{"compound": "(110)-oriented Mo₅NbTa₄ surface", "space_group": "P4/mmm, No. 123", "system": "4.5 Å thick", "method": "HSE06", "remark": "doubtful", "DOS near EF (about ±0.2 eV) [states/eV per atom]": 0.945}
{"compound": "(10-10)-oriented TiCr₂Ag₂Se₆ surface", "space_group": "P-31m, No. 162", "system": "10.8 Å thick", "method": "PBEsol", "DOS near EF (about ±0.2 eV) [states/eV per atom]": 0.164, "largest on-site spin moment [μB]": 2.844}
{"compound": "RhTa₂Zr₂", "space_group": "I4/mmm, No. 139", "method": "BEEF-vdW", "DOS near EF (about ±0.2 eV) [states/eV per atom]": 1.004}
{"compound": "(0001)-oriented Ni₂Fe₇ surface", "space_group": "P-3m1, No. 164", "system": "21.9 Å thick", "method": "r2SCAN-L", "DOS near EF (about ±0.2 eV) [states/eV per atom]": 0.952, "spin polarization near EF [%]": -67.46, "largest on-site spin moment [μB]": 2.851}
{"compound": "Co₂Te₂ClBr", "space_group": "Pmm2, No. 25", "system": "atomically thin sheet, 2-layer", "method": "HSE06", "DOS near EF (about ±0.2 eV) [states/eV per atom]": 0.216, "largest on-site spin moment [μB]": 0.851}
{"compound": "(110)-oriented AlZnLa surface", "space_group": "C2/m, No. 12", "system": "3.9 Å thick", "method": "PBEsol", "DOS near EF (about ±0.2 eV) [states/eV per atom]": 1.314}
{"compound": "(0001)-oriented AgPt₄ surface", "space_group": "R-3m, No. 166", "system": "11.6 Å thick", "method": "r2SCAN+SOC", "DOS near EF (about ±0.2 eV) [states/eV per atom]": 1.435}
{"compound": "Hf4MoGe3", "space_group": "I4/mcm", "system": "(101) surface, 9.3 Å film", "method": "PBEsol", "DOS near EF (about ±0.2 eV) [states/eV per atom]": 0.725}